Computed values

According to DFT-PBEsol, the band of the symmetric Si-Cl stretch of Cl bonded to Si (mixed with the motion of the slab's own bonds; Si-Si stretch of Si bonded to three Cl and Si; one mode per cell) at the reacting site after the step Si-H* + SiCl4 → Si-SiCl3* + HCl on H-passivated Si(100)-2×1 surface made up of H–Si–Si–H dimers (1.2 nm² cell) (remark: the product may have lower forms; less sure, as it couples to atoms that were held) has an ω_harm of 380 cm^-1.
According to r2SCAN+rVV10, a gain peak (mostly the umbrella of CH3 bonded to Si) in the infrared difference spectrum (after less before, reacting groups only, field normal to the surface, 20 cm-1 line width) of the step O-H* + SiMe3(NMe2) → O-SiMe3* + HNMe2 on dried amorphous SiO₂ with strained, exposed Si sites and 1.4 free OH/nm² (1.5 nm² cell) (remark: such values missed their lab check in r2SCAN+rVV10; one small patch, and a learned potential made the glass; the product may have lower forms) has an ω_harm of 1267 cm^-1.